Simulation summary

According to r²SCAN, Ba2PdAg (P4/mmm) has a ρλ figure of merit along the worst transport axis of 21.8 ×10⁻¹⁶ Ω m².

At the r²SCAN level, Li3Au5 (#65) shows a ρλ figure of merit along the worst transport axis of 15.8 ×10⁻¹⁶ Ω m².

At the r²SCAN level, ordered CaIn2.5Ga0.5 (#139) shows a ρλ figure of merit along the worst transport axis of 11.0 ×10⁻¹⁶ Ω m².

At the r²SCAN level, MgInGa2 (#123) shows a ρλ figure of merit along the worst transport axis of 8.36 ×10⁻¹⁶ Ω m².

At the r²SCAN level, ZrTaNb14 (#65) shows a ρλ figure of merit along the worst transport axis of 8.18 ×10⁻¹⁶ Ω m².

According to r²SCAN, SrAuIn (#189) has a ρλ figure of merit along the worst transport axis of 21.5 ×10⁻¹⁶ Ω m².

At the r²SCAN level, Sc2Zr3Ni4 (#14) shows a ρλ figure of merit along the worst transport axis of 36.0 ×10⁻¹⁶ Ω m².

At the r²SCAN level, ScMgZrRu (P4mm) shows a ρλ figure of merit along the worst transport axis of 40.8 ×10⁻¹⁶ Ω m².